DFT results

Hf2Pt2AlSb [I-42d], (110) surface, 6.6 Å film by hybrid DFT (HSE06) -> calculated electronic band gap 0.0 eV